[r2SCAN+D3(BJ)-ATM] monoclinic Mo3 S5 Se3 Ti1 (Cm, no. 8), neutral sulfur on the molybdenum site (site 2 of 3), pure-element reservoirs, 24-atom supercell: ΔEf = 5.9 eV
[HSE06 hybrid DFT] orthorhombic Ag2 Ca1 (Imma, no. 74), neutral silver on the calcium site, 24-site supercell, μ_Ag at the Ag-rich limit (remark: doubtful: it includes the strain energy of another functional's geometry): ΔEf = 0.7 eV
[DFT (PBEsol)] monoclinic C1 Hf5 N7 Nb3 (Pm, no. 6), neutral niobium vacancy (site 3 of 3), pure-element reservoirs, 32-atom supercell: ΔEf = 1.0 eV
[DFT (PBEsol)] tetragonal Br2 K4 O1 (I4/mmm, no. 139), neutral oxygen vacancy, pure-element reservoirs, 35-atom supercell: ΔEf = 4.4 eV